crystal, symmetry, functional, states at the Fermi level [per eV per atom]
triclinic Al2CuSSe3, "P1, triclinic", r²SCAN, 0.30
ZrTiGe2Sb2, P4mm, r²SCAN, 0.37
rhombohedral CuLa3Ni8, "R3m, rhombohedral", r²SCAN, 0.53
orthorhombic Ca14SrY, "Amm2, orthorhombic", r²SCAN, 0.76
Pd6Pt5In, Cmmm, r²SCAN, 1.23
monoclinic AsBa6Bi2S, "P21/c, monoclinic", r2SCAN+rVV10, 0.38
orthorhombic MnN3U2, "Immm, orthorhombic", r²SCAN, 0.53
monoclinic LaPt2Sn2, "P21/m, monoclinic", r²SCAN, 0.49
RhAu4, I4/m, r²SCAN, 0.46
rhombohedral AuBaPd2, "R-3m, rhombohedral", r²SCAN, 0.28
EuGdMg2, P4/mmm, r²SCAN, 0.92
monoclinic Au4BaGe2, "C2/m, monoclinic", r²SCAN, 0.22